Calculated properties

When SiSTe (R-3m, rhombohedral) (-0.75% equibiaxial strain in (0001)) is calculated with rVV10, the average DOS within approximately ±0.2 eV of the Fermi level is 0.415 states/eV per atom, the strain energy Es is 1.197 meV/atom and the average in-plane stress (tensile positive) is -1.182 GPa.